Calculated properties

When the gas-phase dissociative electron attachment e⁻ + Mg(NMe2)2 → Mg(NMe2)⁻ + NMe2 is calculated with PBE0-D3(BJ)//ωB97X-D3(BJ) (remark: not checked against measurements), the thermochemical threshold energy at 0 K is 1.49 eV.

We ran DFT (r2SCAN) on Ga2O3 in C2/m (β-gallia-type structure, axes b < c < a, β = 104°, in shear on (100) along [011], other stresses relaxed) and found that its distance between the Ga-O neighbours that the load stretches most (at 0% shear strain) is 2.016 Å, its distance between the Ga-O neighbours that the load stretches most (at 1.4% shear strain) is 2.016 Å, its distance between the Ga-O neighbours that the load stretches most (at 3.5% shear strain) is 2.017 Å, its distance between the Ga-O neighbours that the load stretches most (at 7% shear strain) is 2.024 Å, its distance between the Ga-O neighbours that the load stretches most (at 10.5% shear strain) is 2.038 Å and its distance between the Ga-O neighbours that the load stretches most (at 14% shear strain) is 2.063 Å.

We ran DFT (LDA) on Ruddlesden-Popper Sr3Ti2O7 ((001) film clamped to the lattice of SrRuO3, space group I4/mmm, the ideal Ruddlesden-Popper cell's axes a ≤ b) (remark: the same calculation in r2SCAN+rVV10 missed its lab check; r2SCAN+rVV10 missed a lab check of how strain shifts anatase's soft mode) and found that its soft-mode frequency along a is 91 cm-1, its soft-mode frequency along b is 91 cm-1, its soft-mode frequency along c is 201 cm-1, its soft-mode share of the ionic permittivity along a is 0.25, its soft-mode share of the ionic permittivity along b is 0.25 and its soft-mode share of the ionic permittivity along c is 0.31.

We ran r2SCAN+rVV10//rev-vdW-DF2 on the reaction Ti(cyclo[CCHCHCHCHCH])(C6H6)* → Ti(C6H6)* + cyclo[CCHCHCHCHCH]* on Si-terminated C49-TiSi2(021) (axes a < c < b) (remark: this method puts whole depositions too far uphill) and found that its reaction energy (each species adsorbed separately) is -1.19 eV.

When an In atom (neighbours O at 2.06, 2.11, 2.11, 2.20 and 2.23 Å; nearest metal Ga at 3.02 Å; 2.31 Å from the defect) at an O vacancy (charge +1; the missing O was bonded to 2 In and 1 Ga; nearest metals Ga at 1.7 Å, In at 2.3 Å, In at 2.3 Å, Ga at 3.3 Å and Zn at 3.3 Å) in amorphous InGaZnO4 of low density (4.75 g/cm³) is calculated with LAK on r2SCAN geometries (remark: a learned potential made the glass; this form is never the stable one in HSE06), the net s spin on the atom (in its PAW sphere) is 0.007 electrons, the net p spin on the atom (in its PAW sphere) is 0.000 electrons and the net d spin on the atom (in its PAW sphere) is 0.001 electrons.

When L12 Ru3Nb is calculated with LAK (remark: not checked against measurements), the ballistic conductance per area (across the (001) plane) is 1.51 ×10¹⁵ S/m², the ballistic conductance per area (across the (110) plane) is 1.50 ×10¹⁵ S/m², the ballistic conductance per area (across the (111) plane) is 1.53 ×10¹⁵ S/m² and the ballistic conductance per area (mean over all planes) is 1.52 ×10¹⁵ S/m².

When the band of the bend of OH bonded to Hf (mixed with the bend of OH bonded to two Hf; the lower in wavenumber of 2 such; one mode per cell) at the reacting site after the step O-H* + HfI4 → O-HfI3* + HI on hydroxylated m-HfO2(-111) surface (OH coverage: 2.3 nm⁻² terminal, 2.3 nm⁻² bridging) (in-plane cell area of 1.3 nm²) is calculated with rev-vdW-DF2 (remark: such values missed their lab check in r2SCAN+rVV10; the product may have lower forms), the harmonic wavenumber is 673 cm-1.

We ran scalar-relativistic r2SCAN on a neutral F atom interacting with a neutral Al atom in vacuum (most stable electronic state found) and found that its highest occupied orbital energy (1.4 Å apart) is -5.93 eV.